crystal & symmetry & case & measured & functional & remark & result \\
\hline
Ti3Mn2Fe & P4/mmm & - & - & PBEsol & - & minimum optical phonon frequency ω$_{min}$ at the Γ point (imaginary modes negative) 112.1 cm-1 \\
ScIrNiIn & F-43m & - & - & optPBE-vdW & - & average DOS within approximately ±0.2 eV of the Fermi level 0.623 states/eV per atom; Fermi velocity averaged over the Fermi surface 4.582 10⁵ m/s \\
Si5C & I-4m2 & +0.75% biaxial strain in the (001) plane & - & r2SCAN & - & length of lattice vector a 3.606 Å; cell length c 15.34 Å; D$_{calc}$ 2.538 g cm⁻³; mean nearest-neighbour distance 2.175 Å; shortest Si–neighbor distance in the first coordination shell 2.060 Å; longest Si bond length in the first coordination shell 2.299 Å \\
BaTaO3 & Pm-3m & - & - & PBEsol & - & average DOS within approximately ±0.2 eV of the Fermi level 0.229 states/eV per atom; direction-averaged Drude plasma frequency 4.960 eV; ρ$_{0λ}$ averaged over transport directions 14.94 10⁻¹⁶ Ω m² \\
ZnScS$_{2}$ & No. 166 & - & - & r2SCAN & - & enthalpy of formation -1.35 eV atom⁻¹ \\
CsKAuSb & No. 40 & - & - & PBEsol & - & enthalpy of formation -0.47 eV atom⁻¹ \\
Ga$_{6}$P$_{2}$AsSb$_{3}$ & No. 156 & uniaxial strain ε = +3.6% along [0001] & - & PBEsol & - & strain-induced change in total energy 11.29 meV per atom; uniaxial stress (tension positive) 4.044 GPa \\
C16 Zr$_{2}$Ni & No. 140 & uniaxial strain ε = +2.25% along [110] & - & EAM (force field) & without LO-TO splitting & top zone-centre optical mode 263 cm-1 \\
AlBN$_{2}$ & No. 156 & P = 2.5 GPa & - & HSE06 & - & calculated minimum direct band gap 6.676 eV \\
rhombohedral cesium gold bromide CsAuBr₆ & R3̄ & - & - & DD-PBE0 & - & calculated minimum direct band gap 1.657 eV \\
MgCr$_{2}$O$_{5}$ & No. 63 & using the MgV$_{2}$O$_{5}$ cell parameters & - & r2SCAN & - & average DOS within approximately ±0.4 eV of the Fermi level 0.303 states/eV per atom; DOS spin polarization near E$_{F}$ 100 %; largest atomic spin magnetic moment 1.692 Bohr magnetons \\
hexagonal diamond Si & - & (0001) in-plane biaxial strain of +1.5% & unstrained Si (diamond, Fd-3m): smallest direct gap = 3.35 eV (0 K, at zone centre) & CAM-B3LYP & - & calculated minimum direct band gap 4.188 eV; strain-induced change in total energy 6.600 meV per atom; mean in-plane stress σ$_{∥}$ (positive = tensile) 3.638 GPa \\
MgSn$_{2}$Sb$_{2}$ & No. 36 & - & - & MACE-MPA-0 (machine-learned potential) & - & K$_{0}$ 24 GPa \\
anti-ReO3 Cu$_{3}$N & - & - & optical gap = 1.92 eV (anti-ReO3, UV-vis absorption) & HISS & - & calculated band gap 1.26 eV \\
BaSrCdAs$_{2}$ & No. 36 & -3% (001) biaxial strain, out-of-plane dimension fixed & - & PBEsol & without LO-TO splitting & top zone-centre optical mode 201 cm-1 \\
ordered Ba$_{0.5}$Ca$_{0.5}$As & No. 187 & - & - & vdW-DF3-opt1 & - & enthalpy of formation -1.13 eV atom⁻¹ \\
Cs$_{2}$RbTlF$_{4}$ & No. 10 & - & - & r2SCAN & - & electron effective mass 0.62 m₀ \\
ordered Zr$_{0.5}$Ti$_{0.5}$Au$_{4}$ & No. 83 & - & - & HSE06 & - & atomic volume 17.4 Å³/atom \\
ZrTaNb$_{2}$ & No. 225 & - & - & LDA (VWN) & - & average DOS within approximately ±0.2 eV of the Fermi level 1.706 states/eV per atom; Fermi velocity averaged over the Fermi surface 4.398 10⁵ m/s \\
SrPbS$_{2}$ & No. 123 & - & - & PBEsol & - & K$_{0}$ 57 GPa \\
scheelite-type CaMoO$_{4}$ & No. 88 & (001) in-plane biaxial strain of -1% & unstrained CaMoO4 (scheelite, I41/a): static permittivity = 9.5 (ceramic, microwave, 2% Mo excess, sintered at 1000 C) & r2SCAN & - & low-frequency dielectric constant 10.7 \\
Ba$_{2}$MgSe$_{2}$Cl$_{2}$ & No. 139 & - & - & BLYP & - & single-crystal elastic constant C44 -0.22 GPa \\
MgIn$_{2}$SnO$_{6}$ & No. 146 & uniaxial strain ε = -0.5% along [1$\bar{1}$00] & - & SCAN0 & - & calculated minimum direct band gap 4.583 eV \\
NbF4 & I4/mmm & - & - & rVV10 & - & average DOS within approximately ±0.2 eV of the Fermi level 0.662 states/eV per atom \\
Zr$_{8}$Co$_{2}$CuNi & No. 89 & - & - & r2SCAN & without LO-TO splitting & top zone-centre optical mode 210 cm-1 \\
Hf$_{2}$ZrGa$_{3}$Al$_{6}$ & No. 69 & P = 4 GPa & - & r2SCAN & - & atomic volume 16.6 Å³/atom \\
Fe$_{2}$Co & No. 164 & - & - & HSE12 & - & atomic volume 12.2 Å³/atom \\
ordered Mg$_{0.2}$Zn$_{0.8}$Se & No. 119 & - & - & HSE06 & - & calculated band gap 2.60 eV \\
VNbCSn & P-3m1 & - & - & r2SCAN+SOC & - & atomic volume 14.7 Å³/atom \\
BeCd$_{3}$Te$_{4}$ & No. 121 & - & - & PET-OMAD-S (machine-learned potential) & without LO-TO splitting & top zone-centre optical mode 424 cm-1 \\
La$_{2}$PtCuC & No. 123 & using the La$_{2}$CoCuC cell parameters & - & r2SCAN & - & c-axis resistivity scaling figure of merit (ρ$_{0λ}$) 8.290 10⁻¹⁶ Ω m² \\
Hf$_{3}$Ru$_{2}$Au & No. 123 & - & - & SG4 & - & calculated band gap 0.00 eV \\